| compound | symmetry | system | functional | remark | result | experimental value |
|---|---|---|---|---|---|---|
| TiMo3Te8 | Pmm2 | neutral Te vacancy (site 2 of 4), 24-atom cell, from the pure elements | DFT-LDA | doubtful: it includes the strain energy of another functional's geometry | formation enthalpy 3.52 eV | - |
| B2 C2 Mg1 | Pnnm, #58 | neutral B vacancy (V_B), 60-atom supercell | DFT-LDA | - | cell spin magnetic moment 1 Bohr magnetons; highest spin moment of any atom 0.183 Bohr magnetons | - |
| Cl1 Fe1 Mo1 O4 | P4/nmm, #129 | ultrathin sheet, layer count 1 | optB88-vdW | not the ground state | E_vac − E_CBM 6.97 eV | - |
| Ca2 Ge4 Ir3 Pd1 | P-4m2, #115 | neutral B interstitial defect (B_i), 30-atom supercell | rev-vdW-DF2 | - | density of states within about 0.4 eV of the Fermi energy 0.475 states/eV per atom | - |
| C1 S1 Sc1 Y1(11-20) surface | R3m, #160 | thickness t = 3.6 Å | WC | - | valence band maximum below the vacuum level 3.34 eV | - |
| Bi2 Se6 Sr3 | R-3m, #166 | Ge on the Bi site (Ge_Bi), site fraction 1/6 | r²SCAN+D3(BJ) | - | a-axis lattice constant 4.279 Å; cell length c 61.40 Å; ⟨dNN⟩ (dopant site, 6-fold coordination) 2.951 Å; lattice volume change on a per-atom basis -0.779 % | - |
| Br1 Cs1 F6(11-20) surface | R-3m, #166 | thickness t = 5.8 Å | r2SCAN meta-GGA | - | surface formation energy 0.10 J m⁻² | - |
| Ca2Cu4GeAs3 | P-4m2 | neutral As-on-Cu antisite (site 1 of 3), 30-atom cell, from the pure elements | HSE06 hybrid DFT | doubtful: it includes the strain energy of another functional's geometry | formation enthalpy 2.14 eV | - |
| Cl4 Cr1 Rb2 | I4/mmm, #139 | - | HSE12s | - | highest spin moment of any atom 3.664 Bohr magnetons | ordered moment = 3.8 μB (K2NiF4 type, for Cr, 4.3 K, neutron scattering) |
| RuFeIr3 | C2/m | (001) surface, 10.2 Å film | PBEsol+DMFT | - | long-time d-shell moment in the paramagnet (maximum over sites) 1.103 Bohr magnetons; max. d-shell μ_inst 2.145 Bohr magnetons; quasiparticle mass enhancement 1/Z 1.565 | - |
| Rh2 Ta1 | P6_3/mmc, #194 | neutral Ta vacancy (V_Ta), 36-atom supercell | r²SCAN+SOC | - | density of states within about 0.4 eV of the Fermi energy 0.553 states/eV per atom | - |
| Ir2 Ni1(001) surface | Immm, #71 | thickness t = 11.7 Å | r2SCAN meta-GGA | - | average nearest-neighbor distance 2.535 Å; distance between the top and bottom atomic planes of the slab 10.24 Å; shortest nearest-neighbor distance 2.477 Å | - |